DFT results

With r2SCAN+D3(BJ)-ATM, we obtain for a neutral In vacancy (site 1 of 2) in In$_{3}$Al$_{2}$N$_{5}$ (R$\bar{3}$m) (40-site supercell, all Δμ = 0 relative to the elemental phases) a formation energy of 4.51 eV. With LDA, we obtain for Ag-site Mg in W$_{4}$Ag (I4/m) (1-in-5 replacement) (remark: doubtful: it includes the strain energy of another functional's geometry) an energy of substitution of -0.88 eV. With MACE-MPA-0 (machine-learned potential), we obtain for Cu-site Ag in ZrCuGeAs (P4/nmm) (1-in-8 replacement) an energy of substitution of 0.57 eV. With PBEsol, we obtain for a neutral Ga vacancy in Zr$_{6}$AuGa (Pm$\bar{3}$) (periodic cell with 32 atoms) a DOS near E$_{F}$ (about ±0.4 eV) of 1.007 states/eV per atom. Calculations on Si-site Fe in orthorhombic ZnSiN$_{2}$ (1-in-8 replacement) with PBEsol yield an energy of substitution of 5.04 eV. Calculations on a (001)-oriented surface of scheelite-type LiScF$_{4}$ (film 5.0 angstroms in thickness) with HSE06 yield a calculated E$_{g}$ of 9.21 eV. With PBEsol, we obtain for a neutral Sc antisite on the vanadium site in ScVCr$_{2}$O$_{6}$ (R3) (40-site supercell, all Δμ = 0 relative to the elemental phases) a formation energy of -3.13 eV. With rVV10, we obtain for ZrPtS$_{3}$Te (P3m1) a formation enthalpy of -1.00 eV/atom.